Calculated properties

With DFT-PBEsol, we obtain for the band of the O-H stretch of weakly hydrogen-bonded OH bonded to Ga and In (one mode per cell) at the reacting site after the step O-H* + O-Si(SiCl3)Cl2* → (O)2Si(SiCl3)Cl* + HCl (earlier: Si2Cl6 binds at O-H and loses Cl as HCl; SiCl3 = trichlorosilyl) on amorphous InGaZnO4 with 6.9 OH per nm² (1.2 nm² cell) (remark: not checked against measurements; one small patch, and a learned potential made the glass; another conformer than in r2SCAN+rVV10; a dipole slope is far from the other methods'; the product may have lower forms) an infrared intensity (per cell, field normal to the surface) of 21 km/mol. With DFT-PBEsol, we obtain for the band of the bend of CH bonded to two C and Hf (the 4th highest in wavenumber of 5 such; 2 modes per cell) at the reacting site after the step O-Hf(C5H5)(NMe2)(OH)* + H2O → O-Hf(C5H5)(OH)2* + HNMe2 (earlier: HfCp(NMe2)3 binds at O-H and loses NMe2 as HNMe2, then H2O replaces the grafted group's NMe2 with OH, releasing HNMe2) on α-cristobalite SiO2(101) with 4.9 single silanols per nm² (1.6 nm² cell) (remark: not checked against measurements; the product may have lower forms; rough, from few k-points) an infrared intensity (per cell, summed over both in-plane directions) of 1.2 km/mol. Calculations on the band of the C-C stretch of CH3 bonded to C (mixed with the N-C stretch of CH2 bonded to C and N; the lower in wavenumber of 2 such; 3 modes per cell) at the reacting site after the step Si-H* + Hf(NEtMe)4 → Si-Hf(NEtMe)3* + HNEtMe on H/Si(111) at 1 ML coverage (one H atop each surface Si) (1.2 nm² supercell) with rev-vdW-DF2 (remark: not checked against measurements; the product may have lower forms) yield an infrared intensity (per cell, field normal to the surface) of 4.3 km/mol. Calculations on the band of the Si-O stretch of OH bonded to Si (mixed with the antisymmetric Si-N stretch of NH bonded to two Si; one mode per cell) at the reacting site after the step O-H* + HfCl4 → O-HfCl3* + HCl on (0001) surface of β-Si3N4 bearing 6.0 OH and 6.0 NH per square nanometer (1.5 nm² supercell) with HSE06-D3(BJ) (remark: not checked against measurements; the product may have lower forms) yield an infrared intensity (per cell, field normal to the surface) of 25 km/mol. With rev-vdW-DF2, we obtain for the band of the Mo-Cl stretch of Cl bonded to Mo (mixed with the Hf-O stretch of O bonded to Hf and Mo; one mode per cell) at the reacting site before the step O-H* + O-MoO2Cl* → (O)2MoO2* + HCl (earlier: MoO2Cl2 binds at O-H and loses Cl as HCl) on hydroxylated monoclinic HfO2(-111), with 2.3 terminal OH and 2.3 bridging OH per nm² (1.3 nm² cell) (remark: not checked against measurements; other bonds also changed, which the equation doesn't show) an infrared intensity (per cell, field normal to the surface) of 0.9 km/mol.